Simulation summary

## Rb3CoF6 [C2/m]
r2SCAN+U results
remark: the magnetic order is undecided
net magnetic moment: 0.00 μB/atom

## GaOsO4 [P-421m, #113]
r2SCAN results
net magnetic moment: 0.00 μB/atom

## MnP2O7 [P63/m, #176]
r2SCAN+U results
remark: the magnetic order is undecided
net magnetic moment: 0.30 μB/atom

## Sr2Au6Zn3 [R-3c, #167]
r2SCAN results
net magnetic moment: 0.00 μB/atom

## UAu2Bi6 [P-3m1]
r2SCAN results
net magnetic moment: 0.00 μB/atom

## Mn2O3 [R-3]
PBE results
net magnetic moment: 0.00 μB/atom

## KInP2 [C2221]
r2SCAN+rVV10 results
net magnetic moment: 0.00 μB/atom

## BaHfTe3 [P63mc, #186]
HSEsol results
net magnetic moment: 0.00 μB/atom